First-principles data

| Formula | Symmetry | Case | Theory | Result |
|---|---|---|---|---|
| lanthanum osmium nickel boride (La7Os2Ni2B9) | #12 | - | DFT-PBE | largest spin moment on one atom 0.000 μB |
| ordered Sn0.5Ge0.5S0.5Se1.5 | #6 | +2.4% biaxial strain in the (001) plane | PBE+D3(BJ) | longest distance from Ge to its first shell of neighbours 2.650 Å; strain normal to the (001) plane -3.607 % |